When Zr4Co3Rh (R-3m) is calculated with r2SCAN, the ρλ product along the least favorable axis is 14.2 ×10⁻¹⁶ Ω m² and the charge-current spin polarization Pj is 28 %.